{"formula": "amorphous InZnO_x (In/Zn = 5/1)", "case": "In atom (bonded to 4 O and 1 H; to 5 O without the defect; 2.05 Å from the defect) at an O vacancy holding two H (charge 0; as two H on metals; the missing O was bonded to 2 In and 1 Zn; nearest metals Zn at 1.9 Å, In at 2.2 Å, In at 2.4 Å, Zn at 3.2 Å and In at 3.4 Å)", "xc": "r²SCAN", "remark": "not checked against measurements; a learned potential made the glass; the structure isn't a minimum in HSE06; with the core hole its sign may differ", "initial-state In 1s core-level shift (CLS) from the mean In binding energy in the defect-free film [eV]": 0.49, "ΔE_B(In 1s, initial state) with respect to the same site in the defect-free cell [eV]": 0.61}